the −1.5% strained Pt3Ge/Ru(0001) surface at 250 °C was studied in RPBE adsorption energies and vibrations in a desorption rate by detailed balance, where its temperature at which desorption occurs equals 205 K.
Pt/Co/Ru(0001), 150 °C was studied in RPBE adsorption energies and vibrations in a desorption rate by detailed balance, where its temperature at which desorption occurs equals 182 K.
Pt on Ir(111) at +2% strain and 110 °C was studied in RPBE adsorption energies and vibrations in a desorption rate by detailed balance, where its temperature at which desorption occurs equals 307 K.
Within RPBE adsorption energies and vibrations in a desorption rate by detailed balance, the +0.8% strained Pt3Pd/Ir(111) surface at 90 °C is found to have a temperature at which desorption occurs of 316 K.
Within RPBE adsorption energies and vibrations in a desorption rate by detailed balance, Pt3Sn/Re(0001) at −1% strain, 200 °C is found to have a temperature at which desorption occurs of 129 K.
Within RPBE adsorption energies and vibrations in a desorption rate by detailed balance, Pd/Au(111) with an interlayer of Pt (200 °C) is found to have a temperature at which desorption occurs of 551 K.
Within RPBE adsorption energies and vibrations in a desorption rate by detailed balance, Pt/Co/Ir(111) (ε = −2%, T = 200 °C) is found to have a temperature at which desorption occurs of 157 K.
Within RPBE adsorption energies and vibrations in a desorption rate by detailed balance, Au3Pd on Ir(111) at 150 °C is found to have a temperature at which desorption occurs of 186 K.